First-principles data

r2SCAN+rVV10 predicts that KScI3 (P63/mmc) has a magnetic moment of 0.00 μB per atom.
HSE06 predicts that monoclinic Hg7Br4 (No. 12) has a calculated least direct gap of 1.05 eV.
r2SCAN, for the best-conducting or the mean polarisation predicts that orthorhombic AlZn4Ca (No. 65) has an energy of the lowest plasmon for the best-conducting or the mean polarisation of 12.33 eV.
PBEsol, for the best-conducting or the mean polarisation gives rhombohedral GaPd2Sr (No. 166) (wavelength: 800, thickness: 10) (remark: above a zero of ε1 at 6.43 eV that is too damped to count) an energy of the lowest plasmon for the best-conducting or the mean polarisation of 10.11 eV.
r²SCAN predicts that NaPdPS4 (I4/mcm) has a magnetic moment of 0.00 μB per atom.
r2SCAN+rVV10 predicts that ThNb2Si2C (P4/mmm) has a density of 7.84 g/cm³, an energy above competing phases of 40 meV/atom, a cohesive energy of 6.91 eV/atom and a states at Fermi level of 0.54 per eV per atom.
linear response in r2SCAN predicts that LiSn2As2 (R-3m) has an electron-phonon coupling λ in r2SCAN of 0.80.
PBEsol gives hexagonal BaSi5 (No. 191) a formation energy of -0.13 eV per atom.
r²SCAN predicts that rhombohedral Al3ScC3 (No. 160) has a calculated band gap of 0.84 eV.
r²SCAN gives orthorhombic TiTl2O3 (No. 63) a density-of-states mass of the electrons of 1.46 mₑ, an electron mass in the lightest direction of 0.43 mₑ, an electron mass in the heaviest direction of 0.75 mₑ, an electrons' distance to the next band at their edge of 0.52 eV, a density-of-states mass of the holes of 1.40 mₑ and a hole mass in the lightest direction of 0.88 mₑ.
G0W0 from r2SCAN (with r2SCAN's spin-orbit coupling added) gives orthorhombic AgNa2Sb (No. 63) a calculated least direct gap by G0W0 with spin-orbit coupling of 1.36 eV and a calculated excess of the least direct gap over the band gap by G0W0 with spin-orbit coupling of 0.09 eV.
r²SCAN gives hexagonal Al3Li (No. 194) a volume of 16.0 Å³ per atom.